First-principles data

When aniline adsorbed on β-Si3N4(0001) terminated with 6.0 Cl/nm² and 6.0 NH/nm² (1.50 nm² cell) is calculated with transition-state theory on r2SCAN+rVV10 (remark: not checked against measurements), the log10 of the first-order rate constant for molecular desorption in s⁻¹ at 150 °C is 12.8. When tris(dimethylamino)silane adsorbed on a full inhibitor layer of (dimethylamino)trimethylsilane (bound by SiMe3(NMe2) + H* → SiC3H9* + C2H7N; 2.8 per nm²), less one molecule per cell, on amorphous SiO2 with 4.1 OH per nm² (1.45 nm² cell) is calculated with transition-state theory on rev-vdW-DF2//r2SCAN+rVV10 (remark: not checked against measurements; one patch of a glass that a learned potential made; the slab has a lower form; with estimated vibrations), the log10 of the first-order rate constant for molecular desorption in s⁻¹ at 150 °C is 12.1. When tetrakis(dimethylamido)hafnium adsorbed on a full inhibitor layer of 1,2,4-triazole (bound by triazole + OH* → C2H2N3* + H2O; 4.2 per nm²), less one molecule per cell, on a-HfO2 (6.7 OH/nm²) (1.19 nm² cell) is calculated with transition-state theory on HSE06-D3(BJ)//r2SCAN+rVV10 (remark: not checked against measurements; one patch of a glass that a learned potential made; with estimated vibrations), the log10 of the first-order rate constant for molecular desorption in s⁻¹ at 150 °C is 12.6. When bis(2,4-dimethylpentadienyl)ruthenium adsorbed on a full inhibitor layer of butanethiol (bound by BuSH → C4H9S* + ½ H2; 5.7 per nm²), less one molecule per cell, on bare Ru(0001) slab (1.57 nm² cell) is calculated with transition-state theory on r2SCAN+rVV10 (remark: not checked against measurements; with estimated vibrations), the log10 of the first-order rate constant for molecular desorption in s⁻¹ at 150 °C is 12.2.